First-principles data

compound  system  method  remark  result
reaction Ru(C2H5)Cp(CO)2* + O* → Ru(C2H5)(CO)2* + cyclo[CH(O)CHCHCHCH]* on Ru(0001) precovered with 7.5 O per nm²  supercell area of 1.59 nm²  harmonic transition-state theory on RPBE//rev-vdW-DF2  an adsorbed state may be short-lived; the barrier may be far too high, as the path may not begin at the reactant's lowest pose; the barrier may be too low, as DFT didn't follow the whole path; DFT didn't follow the whole path; may be too fast, as any rise to the separated fragments isn't counted  log10 of the forward rate constant in s⁻¹ (200 °C, per site at unit coverages) -15.4; log10 of the forward rate constant in s⁻¹ (300 °C, per site at unit coverages) -10.2; log10 of the forward rate constant in s⁻¹ (400 °C, per site at unit coverages) -6.5
elementary step COOH* + * → CO2* + H* on Ir(100)  -  harmonic transition-state theory on RPBE//rev-vdW-DF2  -  log10 of the forward rate constant in s⁻¹ (200 °C) 2.5; log10 of the forward rate constant in s⁻¹ (300 °C) 4.3; log10 of the forward rate constant in s⁻¹ (400 °C) 5.6; log10 of the backward rate constant in s⁻¹ (300 °C, per site at unit coverages) 7.9
reaction Rh(EtCp)(cod)* + H* → Rh(cod)* + EtCpH* on Rh(211)  EtCpH: 1-ethylcyclopentadiene, cod: 1,5-cyclooctadiene  harmonic transition-state theory on RPBE//rev-vdW-DF2  an adsorbate's ring lies on the surface, and has nearly left its metal; the saddle is only one stage's, and another may be higher; a lower path, on which other bonds change too, may exist; the barrier may be far too high, as the path may not begin at the reactant's lowest pose; DFT didn't follow the whole path  log10 of the forward rate constant in s⁻¹ (200 °C, per site at unit coverages) 1.9; log10 of the forward rate constant in s⁻¹ (300 °C, per site at unit coverages) 3.8; log10 of the forward rate constant in s⁻¹ (400 °C, per site at unit coverages) 5.2
bond scission in CH3OH* to give CH3* and OH* on Mo(321) with a pre-existing CH2CHCH2 adlayer of density 2.7 nm⁻²  supercell area of 1.11 nm²  harmonic transition-state theory on rev-vdW-DF2  this method missed its lab check on clean surfaces' barriers; a structure isn't fully relaxed  log10 of the forward rate constant in s⁻¹ (200 °C) 7.2; log10 of the forward rate constant in s⁻¹ (300 °C) 8.6; log10 of the forward rate constant in s⁻¹ (400 °C) 9.6; log10 of the backward rate constant in s⁻¹ (300 °C, per site at unit coverages) -10.7